DFT results

MgCdZnO<sub>3</sub> (P3m1, No. 156)
functional: HSE06
calculated band gap: 1.3 eV